DFT results

Formula, Space group, Case, Theory, Remark, Defect formation energy [eV]
Cs2Cu3SnF12, "R-3m, #166", "neutral Cs vacancy, 36-atom supercell, elemental reference states", PBEsol, not the ground state; doubtful: the cell isn't fully relaxed, 4.78